Calculated properties

Ar migration by the interstitial mechanism in RuO2 (space group P42/mnm) (at the highest saddle for diffusion along [001], Ar next to 6 O and 6 Ru) was studied in DFT (r2SCAN) (remark: run without spin, though r2SCAN would give the crystal moments), where its lower local-mode energy ħω_⊥ of argon transverse to the path (frozen host) equals 40 meV and its upper local-mode energy ħω_⊥ of argon transverse to the path (frozen host) equals 49 meV.
An Ar interstitial defect in AlOs (space group Pm-3m) (most favorable site, Ar coordination: 4 Al + 2 Os, host Os off-lattice) was studied in DFT (r2SCAN), where its Ar LVM energy (lowest of 3 modes, fixed host) equals 29 meV, its Ar vibrational energy ħω (middle of three modes, frozen host lattice) equals 30 meV and its highest vibrational mode energy ħω of Ar (host atoms fixed) equals 51 meV.
Within DFT (r2SCAN), diffusion of interstitial Ar in AlTiN2 (space group I41/amd) (at rest Ar takes a site of N and pushes that atom out, at the highest saddle for diffusion within the (001) plane, Ar next to 2 Al and 4 N and 2 Ti, host Al/N displaced off the lattice sites) is found to have a lower local-mode energy ħω_⊥ of argon transverse to the path (frozen host) of 48 meV and an upper local-mode energy ħω_⊥ of argon transverse to the path (frozen host) of 53 meV.